Calculations on the (010) surface of Ta3Nb2C5 (space group Immm) (8.9 Å film) with BEEF-vdW (remark: doubtful: it includes the strain energy of another functional's geometry) yield a γ_surf of 1.62 J/m².
Calculations on the (110) surface of AtFr (space group Pm-3m, #221) (film thickness 6.6 Å) with HSE06 yield a γ_surf of 0.10 J/m².
With SevenNet-0 (machine-learned potential), we obtain for the (100) surface of Li2HgSiSe4 (space group I-42m) (8.6 Å film) a γ_surf of 0.32 J/m².
With HSE06, we obtain for the (10-10) surface of Eu2PBr (space group R-3m) (6.1 Å film) (remark: doubtful: it includes the strain energy of another functional's geometry) a γ_surf of 0.71 J/m².
With r2SCAN, we obtain for the (10-11) surface of Ba₂Ca₇ (space group P-31m, #162) (film thickness 10.1 Å) a γ_surf of 0.48 J/m².
Calculations on the (11-20) surface of AgGaSc (space group P6₃/mmc, #194) (film thickness 8.9 Å) with PBEsol yield a γ_surf of 1.50 J/m².
Calculations on the (010) surface of Sc2BiSbO8 (space group Cmmm) (10.4 Å film) with SevenNet-0 (machine-learned potential) yield a γ_surf of 0.50 J/m².
Calculations on the (100) surface of Al₄As₃GaP₂ (space group Imm2, #44) (film thickness 4.0 Å) with HSE06 yield a γ_surf of 0.67 J/m².
Calculations on the (311) surface of MoCr (space group Fd-3m) (3.6 Å film) with r2SCAN (remark: doubtful) yield a γ_surf of 3.16 J/m².
With HISS, we obtain for the (11-20) surface of HgSe₄Zn₃ (space group P3m1, #156) (film thickness 6.1 Å) (remark: doubtful: it includes the strain energy of another functional's geometry) a γ_surf of 0.30 J/m².
Calculations on the (110) surface of CoV (space group Pm-3m, #221) (film thickness 6.1 Å) with optB88-vdW (remark: doubtful: it includes the strain energy of another functional's geometry) yield a γ_surf of 2.53 J/m².
With MEAM (force field), we obtain for the (001) surface of CoV₁₁ (space group Immm, #71) (film thickness 18.4 Å) a γ_surf of 2.58 J/m².
With r2SCAN+D3(BJ), we obtain for the (11-20) surface of Cd3HgS2Te2 (space group P3m1) (4.4 Å film) (remark: doubtful: it includes the strain energy of another functional's geometry) a γ_surf of 0.30 J/m².
With r2SCAN+rVV10, we obtain for the (010) surface of Al₅Cu₂Ir₂Ni (space group Amm2, #38) (film thickness 4.2 Å) (remark: doubtful: it includes the strain energy of another functional's geometry) a γ_surf of 1.88 J/m².
With r2SCAN, we obtain for the (001) surface of Ca₂FeN₂ (space group C2/m, #12) (film thickness 5.6 Å) (remark: not the ground state; doubtful) a γ_surf of 1.10 J/m².
With r2SCAN+rVV10, we obtain for the (11-20) surface of Cr₂NRh (space group R3m, #160) (film thickness 4.0 Å) a γ_surf of 2.97 J/m².
With HSE06, we obtain for the (11-20) surface of V4InC2Sb (space group P-6m2) (6.1 Å film) (remark: doubtful: it includes the strain energy of another functional's geometry) a γ_surf of 1.97 J/m².
With PET-MAD-S 1.6 (machine-learned potential), we obtain for the (101) surface of AsFLaRh (space group P4/nmm, #129) (film thickness 7.3 Å) a γ_surf of 1.16 J/m².
With LDA, we obtain for the (001) surface of Li₂O (space group P4₂/mnm, #136) (film thickness 9.2 Å) (remark: doubtful: it includes the strain energy of another functional's geometry) a γ_surf of 1.33 J/m².
With PBEsol, we obtain for the (010) surface of V3W2Mo3 (space group Immm) (8.7 Å film) a γ_surf of 3.15 J/m².
With PBEsol, we obtain for the (100) surface of BiCoLa₃ (space group I4/mcm, #140) (film thickness 7.4 Å) a γ_surf of 0.80 J/m².
Calculations on the (110) surface of AgSc₄Zn (space group P4/mmm, #123) (film thickness 4.6 Å) with PET-OMat-S (machine-learned potential) yield a γ_surf of 0.95 J/m².
Calculations on the (110) surface of CsCl-type AsU (film thickness 12.2 Å) with PBEsol yield a γ_surf of 1.17 J/m².
With r2SCAN+rVV10+SOC, we obtain for the (010) surface of Mo₂Si₈VW (space group Cmm2, #35) (film thickness 11.7 Å) a γ_surf of 2.75 J/m².
Calculations on the (010) surface of MoNb₂W₂ (space group Fmm2, #42) (film thickness 6.8 Å) with HSE06 (remark: doubtful: it includes the strain energy of another functional's geometry) yield a γ_surf of 3.20 J/m².
With PBEsol, we obtain for the (101) surface of Ni₂RhZn₃ (space group P4/mmm, #123) (film thickness 8.3 Å) a γ_surf of 2.26 J/m².
With PET-OMat-S (machine-learned potential), we obtain for the (10-10) surface of Sc₃Si₂Zn₄ (space group P-62m, #189) (film thickness 11.1 Å) a γ_surf of 1.49 J/m².
With r2SCAN+SOC, we obtain for the (10-10) surface of Al₅PdY₃ (space group P-62m, #189) (film thickness 12.1 Å) a γ_surf of 1.50 J/m².
With PBEsol, we obtain for the (110) surface of VNi2Al (space group P4/mmm) (5.6 Å film) a γ_surf of 2.24 J/m².
Calculations on the (101) surface of CuSr₂ (space group I4/mmm, #139) (film thickness 11.0 Å) with r2SCAN yield a γ_surf of 0.52 J/m².
With HSE06, we obtain for the (11-20) surface of Y3C2 (space group P-3m1) (3.6 Å film) (remark: doubtful: it includes the strain energy of another functional's geometry) a γ_surf of 1.25 J/m².
Calculations on the (101) surface of In₃Sc₂Sr (space group P4/mmm, #123) (film thickness 10.4 Å) with MACE-MPA-0 (machine-learned potential) yield a γ_surf of 0.93 J/m².